## bare α-Al2O3(1-102), recoil ejection of Al from the surface, primary knock-on atom Al, 0.41 Å deeper than the outermost atom, 5 Al–O bonds to the slab, directed along the normal toward vacuum, 1.22 nm² cell, 0 K
r2SCAN molecular dynamics results
remark: not checked against measurements; from the kinematics of one elastic head-on hit from behind, so not a sputtering threshold
minimum He ion energy needed to transfer the threshold recoil energy: 43.5 eV
minimum Ne ion energy needed to transfer the threshold recoil energy: 20.0 eV
minimum Ar ion energy needed to transfer the threshold recoil energy: 20.4 eV
minimum Kr ion energy needed to transfer the threshold recoil energy: 26.6 eV
minimum Xe ion energy needed to transfer the threshold recoil energy: 34.6 eV
lowest primary electron energy able to impart the threshold recoil: 201 keV

## Si0.5Ge0.5(100)-(2×1), with one H on each dimer atom, then modified (H replaced by F: 3.3 per nm²), recoil ejection of F from the surface, 1.22 nm² slab at 0 K, outermost F launched along the outward normal, 1 bond to substrate Si
r2SCAN molecular dynamics results
remark: not checked against measurements; from the kinematics of one elastic head-on hit from behind, so not a sputtering threshold
minimum He ion energy needed to transfer the threshold recoil energy: 11.6 eV
minimum Ne ion energy needed to transfer the threshold recoil energy: 6.69 eV
minimum Ar ion energy needed to transfer the threshold recoil energy: 7.65 eV
minimum Kr ion energy needed to transfer the threshold recoil energy: 11.1 eV
minimum Xe ion energy needed to transfer the threshold recoil energy: 15.1 eV
lowest primary electron energy able to impart the threshold recoil: 54.9 keV

## slab of Si(100)-(2×1) with the dimer atoms capped by one OH each along one side of the row and one H each along the other, and 3.4 OH per nm² subsequently exchanged for F, recoil ejection of F from the surface, 1.18 nm² slab at 0 K, outermost F launched along the outward normal, 1 bond to substrate Si
r2SCAN molecular dynamics results
remark: this method missed its lab check on differences between elements' cohesive energies; from the kinematics of one elastic head-on hit from behind, so not a sputtering threshold
minimum He ion energy needed to transfer the threshold recoil energy: 11.7 eV
minimum Ne ion energy needed to transfer the threshold recoil energy: 6.71 eV
minimum Ar ion energy needed to transfer the threshold recoil energy: 7.67 eV
minimum Kr ion energy needed to transfer the threshold recoil energy: 11.1 eV
minimum Xe ion energy needed to transfer the threshold recoil energy: 15.2 eV
lowest primary electron energy able to impart the threshold recoil: 55.1 keV

## initially bare TiN(100), then modified (N replaced by 2 O: 1.4 per nm²), recoil ejection of O from the surface, kick along the outward normal to the O atom, which has 1 O-Ti bond to the surface and is outermost, 0.71 nm² cell at 0 K
r2SCAN molecular dynamics results
remark: not checked against measurements; from the kinematics of one elastic head-on hit from behind, so not a sputtering threshold
minimum He ion energy needed to transfer the threshold recoil energy: 12.8 eV
minimum Ne ion energy needed to transfer the threshold recoil energy: 8.29 eV
minimum Ar ion energy needed to transfer the threshold recoil energy: 10.0 eV
minimum Kr ion energy needed to transfer the threshold recoil energy: 15.2 eV
minimum Xe ion energy needed to transfer the threshold recoil energy: 21.1 eV
lowest primary electron energy able to impart the threshold recoil: 56.5 keV